Simulation summary

When α-Ce(SO4)2·4H2O is calculated with r²SCAN+SOC (remark: The undoped crystal's own electrons and holes change the coefficient by 10 μV/K or more up to 10¹⁸ per cm³ at 900 K, and the second set's often at heavier doping and lower temperature too. Those values hang on the gap, and on giving electrons and holes the same relaxation time. r2SCAN usually makes a gap too narrow. HSE06 gives these bands a gap of 2.56 eV; The holes are so heavy that they may hop rather than move in bands, which the calculation assumes), the σaa/τ at zero doping and T = 600 K is 2.4e-05 ×10¹⁸ per Ω m s, the intrinsic σ/τ along b at 600 K is 1.5e-05 ×10¹⁸ per Ω m s and the intrinsic σ/τ along b at 900 K is 0.0012 ×10¹⁸ per Ω m s.
When conduction electrons in tetragonal K2SnCl6 is calculated with HSE06+SOC, the Seebeck coefficient at 600 K and a carrier concentration of 1e+21 cm⁻³ is -39 μV/K.
When the 197Au Mössbauer spectrum of BaAgAuSiTe4 (space group C2) is calculated with r²SCAN+rVV10, the Au quadrupole splitting is -3.53 mm/s, the Vzz(Au) is -33.2 ×10²¹ V/m² and the ηQ(Au) is 0.14.
We ran r2SCAN meta-GGA on Ca10(PO4)6Se (space group No. 147) (at 300 kelvin) and found that its intragranular κ_lat along the c axis (grain size 100 nm) is 1.6 W m-1 K-1.
When a BN (111)B (F-43m)/CaCO3 (0001) (R-3c) junction is calculated with r²SCAN+rVV10 with HSE06 band edges, the valence band offset of BN with respect to CaCO3 is 1.32 eV and the conduction band offset of BN with respect to CaCO3 is -0.02 eV.
We ran r2SCAN meta-GGA on MnAl3 intermetallic (space group No. 62) and found that its average volume per atom is 14.9 Å³/atom.
We ran r2SCAN meta-GGA on TiNi4Ir intermetallic (space group No. 12) and found that its Curie transition temperature is 53 K, its T_MFA is 73 K, its Curie-Weiss temperature θCW is 71 K, its magnon bandwidth is 296 meV, its spin-wave stiffness is 323 meV Å² and its exchange stiffness parameter is 1.2 pJ/m.
When Y2Mg2Co intermetallic (space group No. 15) is calculated with r²SCAN+SOC, the magnetocrystalline anisotropy constant is 0.030 MJ/m³ and the magnetic anisotropy ΔE is 0.022 meV per magnetic atom.
When NiGe (101) (Pnma) with a Co2MnSi (111) (Fm-3m) overlayer is calculated with r²SCAN+rVV10 (remark: the work of separation and contact potential missed their lab checks), the ΔΦ (Co2MnSi relative to NiGe) is -0.90 eV.
When Ba3Sr intermetallic (space group No. 63) is calculated with r2SCAN meta-GGA, the total magnetic moment per atom is 0.01 μB/atom.
When Mg8Ag2Au (space group C2/m) is calculated with r2SCAN meta-GGA, the stiffness matrix element C55 is 17.8 GPa and the stiffness matrix element C35 is 6.2 GPa.
We ran r²SCAN with HSE06 band edges on Si on Al's site in GaAl3O6 (space group R-3) (site 6c at 0 0 0.32, in the growth that favours it most) and found that its energy of defect formation with the Fermi level at the gap centre is 0.62 eV.